DFT results

Task: estimate the DFT-PBEsol result for the (001) surface of MgLa2 [Cmcm] (5.7 Å film) (remark: doubtful: the cells may differ in a second way, such as a distortion that only some of them made, so their differences needn't come from the stated change).
Answer: γ_surf 0.8 J/m²

Q: What does PET-OMat-S (machine-learned potential) give for Pd3CuIn2 [P4/mmm, tetragonal]?
A: The bulk modulus B is 124 GPa.